r2SCAN+rVV10 gives AlHMe2 adsorbed on amorphous Al2O3 with 7.2 OH per nm² (molecularly adsorbed at 0.90 per nm²) (remark: not checked against measurements; one small patch, and a learned potential made the glass; counts from the monomer, though the vapour can be largely dimers; the surface is metastable, as it has a lower form; a bond of the surface opens) an adsorption energy (negative if bound) of -2.14 eV.
r2SCAN+rVV10 predicts that hexafluoroacetylacetone (enol) adsorbed on chlorinated monoclinic HfO2(-111), with 2.3 terminal Cl and 6.9 bridging Cl per nm² (molecularly adsorbed at 0.76 per nm²) (remark: not checked against measurements) has an adsorption energy (negative if bound) of -0.58 eV.
rev-vdW-DF2//r2SCAN+rVV10 gives SiMe2(NMe2)2 adsorbed on Si0.5Ge0.5(100)-(2×1), with one Cl on each dimer atom (molecularly adsorbed at 0.82 per nm²) (remark: not checked against measurements; the gap nearly closes, so it's sensitive to the cell and method; one random arrangement of the alloy) an adsorption energy (negative if bound) of -0.42 eV.
r2SCAN+rVV10 gives H2O-adsorbed α-quartz SiO2 (0001) surface, 9.7 geminal silanol groups/nm² (molecularly adsorbed at 0.70 per nm²) (remark: this method missed its lab check) an adsorption energy (negative if bound) of -0.53 eV.
HSE06-D3//r2SCAN+rVV10 gives AlMe2(OiPr) adsorbed on bare Si(100), with buckled dimers (p(2×2)) (molecularly adsorbed at 0.85 per nm²) (remark: the same calculation in r2SCAN+rVV10 missed its lab check; counts from the monomer, though the vapour can be largely dimers; at best metastable, as a reacted form is lower in r2SCAN+rVV10) an adsorption energy (negative if bound) of -2.95 eV.
optB88-vdW//rev-vdW-DF2 predicts that iPr-dad adsorbed on Co/Si-terminated CoSi2(110) (iPr-dad: 1,4-diisopropyl-1,4-diazabutadiene) (remark: the same calculation in rev-vdW-DF2 missed its lab check) has an adsorption energy E_ads (negative = bound) of -2.74 eV and a formation energy E_f with respect to gaseous CH4, NH3 and H2 of 5.44 eV.
r2SCAN+rVV10 predicts that GeCl4 adsorbed on a free monolayer of MoS2 (coverage 0.72 per nm², intact) (remark: not checked against measurements) has an adsorption energy (negative if bound) of -0.39 eV.
r2SCAN+rVV10 predicts that EtCOOH adsorbed on amorphous Si3N4 with 4.3 NH2 and 4.3 NH per nm² (molecularly adsorbed at 0.86 per nm²) (remark: not checked against measurements; one small patch, and a learned potential made the glass; the surface is metastable, as it has a lower form) has an adsorption energy (negative if bound) of -1.06 eV.
vdW-DF2 gives Hf(NEt2)4 adsorbed on Ru(0001), with a full layer of H in fcc hollows (coverage 0.63 per nm², intact) (remark: not checked against measurements; at best metastable, as a reacted form is lower in r2SCAN+rVV10) an adsorption energy (negative if bound) of -1.04 eV.
ωB97M-V//r2SCAN+rVV10 predicts that HNMe2 adsorbed on 4H-SiC(0001), with one H on each top Si atom (molecularly adsorbed at 1.02 per nm²) (remark: not checked against measurements) has an adsorption energy (negative if bound) of -0.31 eV.
RPBE//rev-vdW-DF2 gives CH3CH2I(ads) on W(110) (remark: the same calculation in rev-vdW-DF2 missed its lab check) an adsorption energy E_ads (negative = bound) of -0.52 eV and a formation energy E_f with respect to gaseous CH4, HI and H2 of 0.95 eV.
RPBE-D3//r2SCAN+rVV10 gives the H2 + clean bixbyite In2O3(111) system (molecularly adsorbed at 0.56 per nm²) an adsorption energy (negative if bound) of -0.12 eV.
r2SCAN+rVV10 gives Hf(NMe2)4 adsorbed on bare Ge(100), with buckled dimers (p(2×2)) (molecularly adsorbed at 0.78 per nm²) (remark: this method missed its lab check) an adsorption energy (negative if bound) of -2.94 eV.
RPBE-D3//r2SCAN+rVV10 gives H2O on clean monoclinic WO3(001) (molecularly adsorbed at 0.92 per nm²) an adsorption energy (negative if bound) of -0.81 eV.
RPBE//rev-vdW-DF2 gives BH2N(C(CH3)(NCH3))(CH3) adsorbed on the Cu(111) surface (remark: the same calculation in rev-vdW-DF2 missed its lab check) an adsorption energy E_ads (negative = bound) of 0.42 eV and a formation energy with BH3(g), NH3(g), CH4(g) and H2(g) as reference species of 4.47 eV.
r2SCAN+rVV10 predicts that Ga(NMe2)3 adsorbed on bare amorphous InGaZnO4 (molecularly adsorbed at 0.86 per nm²) (remark: not checked against measurements; the gap nearly closes, so it's sensitive to the cell and method; one small patch, and a learned potential made the glass; counts from the monomer, though the vapour can be largely dimers; a bond of the surface opens) has an adsorption energy (negative if bound) of -4.19 eV.
RPBE//rev-vdW-DF2 gives (CH3)3CNH2 adsorbed on Mo(321) (remark: the same calculation in rev-vdW-DF2 missed its lab check) an adsorption energy E_ads (negative = bound) of -0.61 eV and a formation energy E_f with respect to gaseous CH4, NH3 and H2 of 2.71 eV.
rev-vdW-DF2 gives NMe3 adsorbed on bare θ-TaN(0001), ending in Ta (molecularly adsorbed at 1.12 per nm²) (remark: the same calculation in r2SCAN+rVV10 missed its lab check; the surface is metastable, as it has a lower form) an adsorption energy (negative if bound) of -1.16 eV.
RPA@PBEsol//r2SCAN+rVV10 gives H2S adsorbate on a clean TiN(100) substrate (molecularly adsorbed at 0.86 per nm²) (remark: not checked against measurements; the program warned about an electronic state) an adsorption energy (negative if bound) of -0.44 eV.
optB88-vdW//rev-vdW-DF2 gives Al(N(CH3)2)F2 adsorbed on Al/Ni-terminated NiAl(110) (remark: the same calculation in rev-vdW-DF2 missed its lab check) an adsorption energy E_ads (negative = bound) of -2.37 eV and a formation energy relative to Al(s), CH4(g), NH3(g), HF(g) and H2(g) of -3.70 eV.
r2SCAN+rVV10//rev-vdW-DF2 predicts that SiF3I adsorbed on CsCl-type RuSi(110) with Ru/Si termination (remark: the same calculation in rev-vdW-DF2 missed its lab check) has an adsorption energy E_ads (negative = bound) of -0.61 eV and a formation energy with HF(g), SiH4(g), HI(g) and H2(g) as reference species of -5.34 eV.
RPBE//rev-vdW-DF2 gives the AlClF2 adsorbate on the Al/Ir-terminated IrAl(110) facet (remark: the same calculation in rev-vdW-DF2 missed its lab check) an adsorption energy E_ads (negative = bound) of -1.48 eV and a formation energy (reference phases: Al(s), HCl(g), HF(g), H2(g)) of -4.79 eV.
ωB97M-V//r2SCAN+rVV10 gives AlMe2(OiPr) adsorbed on bare anatase TiO2(101) (molecularly adsorbed at 0.86 per nm²) (remark: not checked against measurements; counts from the monomer, though the vapour can be largely dimers) an adsorption energy (negative if bound) of -2.69 eV.